crystal  symmetry  case  theory  remark  result
elementary step Al(acac)(CH3)2* → Al(acac)(CH3)* + CH3* on the copper (111) surface  -  acac: acetylacetonate  harmonic transition-state theory on optB88-vdW//rev-vdW-DF2  the same calculation in rev-vdW-DF2 missed its lab check on barriers  log10 of the forward rate coefficient in s⁻¹ at 200 °C 4.2; log10 of the forward rate coefficient in s⁻¹ at 300 °C 5.5; log10 of the forward rate coefficient in s⁻¹ at 400 °C 6.4; log10 k_b (s⁻¹ per site, unit coverages) at 300 °C 5.6; log10 γ at 300 °C, γ = reaction probability per gas-surface collision -4.0
wurtzite GaN  P63mc  Ca on Ga's site next to Mn on Ga's site, net spin 2 μB at charge +1 and 3 μB at charge 0  HSE06  such barriers missed their lab check, and real ones can be far lower  electron capture barrier from Marcus theory (initial charge state +1) 0.99 eV; classical thermal barrier for hole capture from the 1D configuration-coordinate model, starting charge state 0 0.02 eV; hole capture barrier from Marcus theory (initial charge state 0) 0.01 eV
cubic BeTe  F-43m  under (111)[11-2] shear, all other stress components relaxed  r2SCAN  this method missed its lab check; another distortion may set in much earlier  theoretical strength as a fraction of the shear modulus (τ_th/μ) 0.197
anatase (TiO2)  -  Co substitutional on Ti, total magnetization (μB): 3 for q = +2, 2 for q = +1, metastable minimum for q = +2  HISS  the same atoms are lower as another defect; the host also self-traps holes; such barriers missed their lab check, and real ones can be far lower  classical thermal barrier for hole capture from the 1D configuration-coordinate model, starting charge state +1 0.01 eV; hole capture barrier from Marcus theory (initial charge state +1) 0.01 eV
hydroxyl-terminated α-Al2O3(0001) (15.3 μ-OH/nm²)  -  band of the rock of CH3 bonded to Si (the 2nd highest in wavenumber of 3 such; 2 modes per cell) at the reacting site before the step O-SiMe3* + TiCl4 → O-TiCl3* + SiMe3Cl (earlier: SiMe3(NMe2) binds at O-H and loses NMe2 as HNMe2), in-plane cell area of 1.4 nm²  rev-vdW-DF2  such values missed their lab check in r2SCAN+rVV10  harmonic vibrational frequency (intensity-weighted average) 743 1/cm
hexagonal TiB2  P6/mmm  solute Fe atoms, Δμ_i ≤ 0 and vacancy E_f ≥ 0 as the only bounds on the rich limits, no limits from other compounds  optB86b-vdW on r2SCAN geometries  not checked against measurements; may not be converged with the cell's size; this route is in doubt  equilibrium activation energy for diffusion by the interstitial mechanism, relative to its most stable site (Ti-rich limit) 4.46 eV; equilibrium activation energy for diffusion by the interstitial mechanism, relative to its most stable site (B-rich limit) 7.16 eV
initially bare MgO(100), then modified (O replaced by 2 Cl: 0.7 per nm²)  -  recoil ejection of Mg from the surface, kick along the outward normal to the Mg atom, which has 4 Mg-O and 1 Mg-Cl bonds to the surface and lies 2.45 Å below the highest atom, 1.41 nm² cell at 0 K, one trajectory after a recoil of 12.66 eV  r2SCAN molecular dynamics  -  normal translational energy E_n of Mg at time 52.71 fs 2.05 eV; normal translational energy E_n of Mg at time 67.03 fs 1.44 eV; normal translational energy E_n of Mg at time 80.79 fs 1.20 eV
Al(CH3)Cl2* → Al(CH3)Cl* + Cl* on Al/Ru-terminated RuAl(110)  -  -  r2SCAN+rVV10//rev-vdW-DF2  the same calculation in rev-vdW-DF2 missed its lab check; the slab's lower magnetic state isn't used  energy barrier for the surface reaction from the adsorbed initial state 0.07 eV; transition-state energy relative to the gas-phase reactant -2.34 eV
W(110) + 0.5 ML O (2×1, 3-fold hollow) + 10.6 Cl(ads) per nm²  -  surface area of 1.13 nm² per cell  r2SCAN+rVV10  a rebuilt layer, which a real surface needn't reach  Q_Bader (mean) of added Cl bound to 1 W -0.48 e; average Cl–W distance for added Cl with 1 bonded W neighbours 2.318 Å
OH-covered a-SiO2 with 4.1 OH sites per nm²  -  reaction O-H* + O-P(NMe2)2* → (O)2P(NMe2)* + HNMe2 (later ligand exchange; following O-H* + P(NMe2)3 → O-P(NMe2)2* + HNMe2; the grafted P is bonded to one O of the surface), in-plane supercell area of 1.45 nm²  r2SCAN+rVV10  one patch of a glass that a learned potential made; so low a frequency is only rough  lower bound on the imaginary frequency of the transition state 118 1/cm
RhCl(CO)2* dissociation into RhCl(CO)* and CO* on B-precovered Rh(211) (10.3 B/nm²)  -  in-plane cell area 1.07 nm²  optB88-vdW//rev-vdW-DF2  the same calculation in rev-vdW-DF2 missed its lab check on clean surfaces' barriers; it may split as it lands  energy barrier for the surface reaction from the adsorbed initial state 0.18 eV
initially bare TiN(100), after adding 8.4 Cl per nm²  -  one impact of a neutral 25 eV Ar atom, 0° incidence, line of flight 1.36 Å from Cl located 2.2 Å above the top and 1.01 Å from N located 0.3 Å under the top, surface temperature 0 K, at the frame of greatest force on the projectile  r2SCAN+rVV10 on r2SCAN geometries  not checked against measurements; one trajectory, not a mean  PE vs. resting slab + distant projectile 12.49 eV
monoclinic HfO2  P2_1/c  Ca substitutional on Hf paired with a F substitutional on O, charge 0, spin 1/2, on the O site with 3 Hf at a mean 2.08 Å, about C1 symmetry, nucleus: Hf with 7 O at 2.04 to 2.26 Å, 4.01 Å from the atom with the most spin  PBEsol on HSE06 geometries  this charge is never the stable one  ∫(ρ↑ − ρ↓) dV over the atom's Voronoi cell 0.007 electrons
fluorinated monoclinic ZrO2(-111), with 18.0 F per nm²  -  reaction Zr* + 4 F* + HCl(g) → Zr vacancy + ZrF3Cl(g) + HF(g) at a top Zr atom (originally bonded to 6 F; already out on the surface, 6.4 Å from its lattice site), in a rebuilt form of the surface, 1.33 nm² cell  r2SCAN+rVV10  this method missed its lab check on which materials etch; the surface has many rebuilt forms, and lower ones may exist; the surface is metastable, as it has a lower form  energy of the overall reaction per atom removed 2.72 eV
melt-quenched amorphous InGaZnO4 (quench rate 270 K/ps)  -  O atom (bonded to 1 In and 2 Ga; 3.52 Å from the defect) at an O vacancy with one H 3.6 Å away (charge -1; as H on metal; the missing O was bonded to 2 In and 1 Ga; the metals nearest to the vacant site are Zn at 1.5 Å, In at 1.9 Å, Zn at 2.1 Å, Zn at 2.6 Å and Ga at 3.0 Å)  r2SCAN  not checked against measurements; a learned potential made the glass; metals trap two of the electrons, and in HSE06 such forms are almost never as stable as charge +1; includes a lasting rearrangement of the glass; without the cell's charged background, about 0.2 eV higher per unit of positive charge; with the core hole its sign may differ  O 1s binding energy shift in the initial-state approximation, relative to the O mean in the pristine film -0.49 eV; ΔE_B(O 1s, initial state) with respect to the same site in the defect-free cell -0.11 eV
GaP  -  Nb substitutional on Ga, total magnetic moment 2 μB for q = 0 and 1 μB for q = -1  DD-r2SCAN  the spin is unsure; such values missed their lab check  E_em for electron capture at q = 0 (vertical, if radiative) 0.07 eV; vertical photoionization energy for electron emission from charge state -1 0.23 eV; vertical emission energy for radiative hole capture at charge state -1 2.12 eV; vertical optical ionization energy, hole to the valence band, initial charge state 0 2.29 eV
SiBrCH3* → SiCH3* + Br* on Si-terminated HfSi(210) (b < c < a)  -  -  r2SCAN+rVV10//rev-vdW-DF2  the same calculation in rev-vdW-DF2 missed its lab check; only an estimate, as no saddle converged; the top lies below the separated reactants or products  energy barrier for the surface reaction from the adsorbed initial state 0.09 eV
an adatom of Ge on free-standing monolayer h-BN  -  -  HSE06  -  stable defect charge q (E_F = midgap) 0.00 e; q_max (stable charge states) 1 e; lowest stable charge state -1 e
parallel bilayer of CdI2-type ZnBr2 on HfSe2 in AbC BcA stacking  -  sites labeled bottom to top, uppercase for anions and lowercase for cations, strained to the same lattice parameter  optB86b-vdW  not checked against measurements  VBM relative to the vacuum level above -5.568 eV; conduction-band minimum (CBM) measured from the upper-surface vacuum level -5.079 eV
Si(CH3)3(OC(CH3)(CHC(CH3)(O)))* → Si(CH3)2(OC(CH3)(CHC(CH3)(O)))* + CH3* on the Co(0001) surface  -  -  rev-vdW-DF2  this method missed its lab check; DFT didn't follow the whole path  energy barrier for the surface reaction from the adsorbed initial state 1.19 eV; transition-state energy relative to the gas-phase reactant -0.74 eV
Ge(100)-2×1 fully covered by H-Ge-Ge-H dimers  -  recoil ejection of H from the surface, 1.28 nm² slab at 0 K, outermost H with 1 bond to substrate Ge, launched at 3.311 eV along the outward normal, single run  r2SCAN molecular dynamics  -  local magnetic moment in the atomic spheres of the H at 2.26 fs 0.00 μ_B; local magnetic moment in the atomic spheres of the H at 5.24 fs 0.00 μ_B; local magnetic moment in the atomic spheres of the H at 9.65 fs 0.32 μ_B; local magnetic moment in the atomic spheres of the H at 15.81 fs 0.36 μ_B
the first transition state in the aqueous cleavage of the Si-N bond of Si(CH3)(NH2)2-NHSiH3 (a cluster model of SiCN) by H3PO4 with H3O⁺  -  3 further explicit waters, etchant at 1 mol/L, its parts already together, associative path; at this point: Si-O forms  B3LYP-D4/C-PCM  -  r(Si–N_leaving) 1.690 Å; magnitude of the imaginary vibrational frequency 96 1/cm; length of the partially formed Si-O bond 2.345 Å; angle of the bond being formed to the leaving-group bond 79 °
amorphous multicomponent oxide with In, Ga and Zn cations in a mole ratio of 1:1:4  -  O atom (bonded to 2 In, 1 Ga and 1 Zn; 3.54 Å from the defect) at an O vacancy with one H 4.2 Å away (charge -1; as H on metal; the missing O was bonded to 1 In and 3 Zn; the metals nearest to the vacant site are Ga at 1.5 Å, In at 1.8 Å, Zn at 2.5 Å, Zn at 2.6 Å and Zn at 3.3 Å)  LAK on r2SCAN geometries  such values missed their lab check; a learned potential made the glass; metals trap two of the electrons, and in HSE06 such forms are almost never as stable as charge +1  ¹⁷O NMR quadrupolar coupling parameter C_Q 2.63 MHz
non-crystalline GeSe  -  one Ar atom, deepest energy well in a single cell, centered 2.74 Å from the closest atom of the undisturbed matrix, with a closest contact of 3.34 Å between Ar and Se  r2SCAN on r2SCAN+rVV10 geometries  not checked against measurements; a learned potential made the glass  incorporation energy E_inc (free-gas reference, negative means bound) 0.41 eV
gas-phase dissociative electron attachment e⁻ + MnCp(CO)(OH2) → MnCp(OH2)⁻ (as loosely held pieces) + CO  -  -  B2GP-PLYP-D3(BJ)//ωB97X-D3(BJ)  not checked against measurements; a ground state's spin is unsure; spin-contaminated  thermochemical onset at 0 K -0.45 eV
Zn-Hf co-doped wurtzite AlN with 16.7% Zn and 16.7% Hf on the cation sites  -  (0001) film, equibiaxial strain -1%, one SQS realization (Al32Zn8Hf8N48), lowest unconstrained path found for polarization switching in 48 f.u.  r2SCAN  not checked against measurements  barrier height for polarization switching 75.4 meV per formula unit
C  Fd-3m  Mg on C's site next to Sn on C's site, charge +1, spin 1/2, about Cs symmetry, nucleus: C with 4 C at 1.53 to 1.54 Å, 2.37 Å from the atom with the most spin, mean of 2 alike  HSE06  -  smallest-magnitude principal component of the carbon-13 HFC tensor 6.20 MHz; intermediate-magnitude principal value of the ¹³C hyperfine tensor 6.32 MHz; principal ¹³C hyperfine coupling constant of largest magnitude 13.2 MHz; core polarisation term of the ¹³C isotropic HFCC -2.33 MHz
interstitial N at the coincidence interface of C54 TiSi2(001) with two sheets of graphene  -  one solute per 0.59 nm², 1:4 surface-cell ratio, relative rotation 0.1°, graphene under -2.8% and -3.4% strain, lattice constants a < b < c  r2SCAN+rVV10  the same calculation in r2SCAN missed its lab check; an idealized interface, with no sites tried inside the graphene; may depend strongly on the coverage; may not be fully relaxed; the fracture surfaces are metastable  Rice-Wang embrittlement energy per solute atom, signed negative for embrittlers and positive for cohesion enhancers, solute ending up on the TiSi2 fracture surface -0.71 eV; solute-induced change in the work of separation per unit area, with the solute left on the TiSi2 fracture surface -0.19 J m⁻²
C-type Y2O3  -  H in an interstitial position paired with H in an interstitial position, charge state 0, C1 symmetry  r2SCAN  the structure may be metastable in r2SCAN  defect bond length d_H-O (shortest) 0.982 Å; r(H···O), nearest acceptor faced by the defect's H closest to O 2 Å; defect bond length d_H-Y (shortest) 2.194 Å; total spin moment m_spin 0 μ_B
planar-constrained hexagonal h-AlN with 16.7% of the cations replaced by Mg and 16.7% by Ti  -  Al32Mg8Ti8N48 SQS supercell, one configuration, coherent with wurtzite (0001) at -3% biaxial strain  r2SCAN+rVV10  the same calculation in HSE06 missed its lab check  theoretical energy gap (counting any defect levels) 0.80 eV
aqueous cleavage of the Si-Si bond of SiH(OH)-SiH2 in the ring SiH(OH)(SiH2)5 (a cluster model of amorphous silicon) by water  -  adduct-free direct route in pure H₂O, 3 explicit waters in addition to the reactants  B3LYP-D4/C-PCM  this method missed its lab check  Gibbs free energy increase at 25 °C between the two points that define the ωB97M-V barrier 105.0 kJ mol⁻¹
β-Si3N4(0001) with 6.0 NH2 and 6.0 NH per nm²  -  band of the Si-N stretch of NH2 bonded to Si (2 modes per cell) at the reacting site before the step N-H* + SiMe2(NMe2)2 → N-SiMe2(NMe2)* + HNMe2, 1.5 nm² cell  r2SCAN+rVV10  -  average length of the stretching bonds 1.728 Å; Cartesian interatomic force constant along the bond 20.2 eV/Å²